harmonic transition-state theory on RPBE//rev-vdW-DF2 predicts that the dissociation of adsorbed Ir(MeCp)(cyclo[CH$_{2}$CH$_{2}$CHCHCH$_{2}$CHCHCH]) into adsorbed Ir(MeCp) and adsorbed cyclo[CH$_{2}$CH$_{2}$CHCHCH$_{2}$CHCHCH] on iridium(100) (remark: an adsorbate's ring lies on the surface, and has nearly left its metal; close to its periodic image, so may depend on the cell's size; DFT didn't follow the whole path) has a log10 of the forward rate constant in s⁻¹ at 200 °C of 0.8, a log10 of the forward rate constant in s⁻¹ at 300 °C of 2.9 and a log10 of the forward rate constant in s⁻¹ at 400 °C of 4.4.

harmonic transition-state theory on optB88-vdW//rev-vdW-DF2 gives transfer of CH$_{2}$CHCHCH from adsorbed Rh(CH$_{2}$CHCHCH) to the Rh(100) surface, leaving a Rh adatom (remark: the same calculation in rev-vdW-DF2 missed its lab check on barriers) a log10 of the forward rate constant in s⁻¹ at 200 °C of 9.2, a log10 of the forward rate constant in s⁻¹ at 300 °C of 9.7, a log10 of the forward rate constant in s⁻¹ at 400 °C of 10.1 and a log10 of the reverse rate constant in s⁻¹ at 300 °C, per site at unit coverages of 9.3.

harmonic transition-state theory on RPBE//rev-vdW-DF2 gives the reaction Ru(Me-amd)2(CO)2* → Ru(CH3NC(CH3)NCH2)(Me-amd)(CO)2* + H* on Ru(0001) precovered with 5.7 NH per nm² (1.59 nm² cell, Me-amd: N,N'-dimethylacetamidinate) (remark: may be too fast, as any rise to the separated fragments isn't counted; the reactant is unbound in this method, so this means little) a log10 of the forward rate constant in s⁻¹ at 200 °C of 8.7, a log10 of the forward rate constant in s⁻¹ at 300 °C of 9.5 and a log10 of the forward rate constant in s⁻¹ at 400 °C of 10.1.